Calculated properties

* Ti₂Ta₅Mo (I4/mmm): PET-OMAD-S (machine-learned potential) bulk modulus K 163 GPa
* NaLaTi₂O₆ (R3): SevenNet-l3i5 (machine-learned potential) bulk modulus K 124 GPa
* Na₄SeS (Pmmn), m/n superlattice, m = 2, n = 2: PET-MAD-S 1.6+D3(BJ) (machine-learned potential) bulk modulus K 28 GPa
* Mg₄Au₄Cd₃Ga (P4̄3m): MACE-MPA-0 (machine-learned potential) bulk modulus K 51 GPa